Within GGA-PBE, GaIn4Sb5 (#160) is found to have a C44 of 18.28 GPa.
Within GGA-PBEsol, a Ba_Sr center in fcc Sr (1-in-27 replacement) is found to have a lattice parameter along the a axis of 5.943 angstrom, a ⟨dNN⟩ (dopant site, 12-fold coordination) of 4.220 angstrom and a ΔV/V (per-atom volumes) of 0.222 %.